Calculated properties

Formula & Symmetry & System & Functional & Remark & Result \\
\hline
Si & Fd-3m & interstitial S at the perfect screw dislocation, Burgers vector 1/2⟨110⟩, line along ⟨110⟩, core structure: glide set, reconstructed with a double period, one defect per 15.4 Å of line & DFT (r2SCAN) & this method missed its lab check & segregation energy to the dislocation with E$_F$ at VBM + 0.21 eV, sign chosen so that positive means attraction 2.94 eV; segregation energy to the dislocation with E$_F$ at VBM + 0.57 eV, sign chosen so that positive means attraction 2.94 eV \\
monoclinic zirconium(IV) oxide & P2$_1$/c & Co$_{Zr}$, charge -1, spin 2, about C1 symmetry, nucleus: Co with 5 O at 1.89 to 2.30 Å, part of the defect and with the most spin & PBEsol on HSE06 geometries & transition-metal guests' couplings missed their lab check; the orbital term is left out, and may be large & isotropic HFC a$_{iso}$ for cobalt-59 -120 MHz; ⁵⁹Co anisotropic HFCC T (A$_∥$ = a$_{iso}$ + 2T) 39.2 MHz \\
amorphous InGaZnO4 of low density (5.24 g/cm³) & - & O atom (bonded to 1 In, 1 Ga and 1 Zn; 3.13 Å from the defect) at an O vacancy with one H 2.8 Å away (charge -1; as H on metal; the missing O was bonded to 2 Ga and 2 Zn; the metals nearest to the vacant site are Ga at 1.5 Å, Ga at 1.6 Å, Zn at 2.5 Å, Zn at 2.8 Å and Ga at 3.6 Å) & LAK on r²SCAN geometries & such values missed their lab check; a learned potential made the glass; metals trap two of the electrons, and in HSE06 such forms are almost never as stable as charge +1 & ¹⁷O quadrupolar coupling constant C_Q -5.18 MHz \\
arsenic vacancy with added fluorine near the interface of pseudomorphic In$_{0.5}$Ga$_{0.5}$As on InP(001) & - & d$_{int}$ = 0.8 Å (in In$_{0.5}$Ga$_{0.5}$As, from interface #1) & HISS & one site in one model; its depth differs with its charge; not checked against measurements & F binding energy at fixed charge state q = 0 (free-atom reference, positive = bound) 5.31 eV; F removal energy referenced to the free atom at E$_F$ = E$_v$ + E$_g$ of In$_{0.5}$Ga$_{0.5}$As (positive if bound) 5.28 eV \\